Simulation summary

formula & space group & case & theory & E$_{surf}$ [J/m2] \\
\hline
Zn$_2$CaF$_6$ & #62 & (301) surface plane & r²SCAN & 0.7 \\
ZrSrTeO$_6$ & #149 & (2$\bar{1}$$\bar{1}$2) surface plane & r²SCAN & 1.0 \\
niobium arsenide & #187 & (20$\bar{2}$1) surface plane & r²SCAN & 2.0 \\
calcium metavanadate & #12 & (100) surface plane & r²SCAN & 0.6 \\
Ag2CdSnSeS3 & Pc & (10-1) surface & r²SCAN & 0.3 \\
CoNb$_4$Si & #124 & (110) surface plane, spin polarization neglected & r²SCAN & 2.7 \\
Ir$_4$CrV$_3$ & #123 & (111) surface plane & r²SCAN & 2.8 \\
InMg$_2$AgSe$_4$ & #8 & (010) surface plane & r²SCAN & 0.4 \\
Ca4RuO6 & R-3c & (10-11) surface & r²SCAN & 1.2 \\
Al$_4$Rh$_2$Sc$_5$ & #55 & (100) surface plane & r²SCAN & 1.6 \\
RuCa$_{16}$Si$_7$O$_{32}$ & #1 & (11$\bar{1}$) surface plane & r²SCAN & 1.1 \\
hexagonal pentatitanium trisilicide & - & (10$\bar{1}$1) surface plane & r²SCAN & 2.4 \\